Task: estimate the HSE06 on r2SCAN geometries result for an H atom (of a hydroxyl; nearest O at 1.004 and 2.71 Å; its O has Ga at 1.98 Å (which has 5 O), In at 2.11 Å (6 O), In at 2.22 Å (6 O); H at 1.287 Å) at two interstitial H from a split H2 (charge 0; as one H on metal and a hydroxyl; the metals nearest to either H are In at 1.7 Å, Ga at 2.5 Å, In at 2.7 Å, In at 2.8 Å and In at 3.0 Å) in amorphous In-Ga oxide (In:Ga = 2:1) (remark: such values missed their lab check, which had only other elements; a learned potential made the glass).
Answer: ²H NMR quadrupolar coupling parameter C_Q 0.199 MHz and asymmetry ηQ of the quadrupole coupling tensor 0.01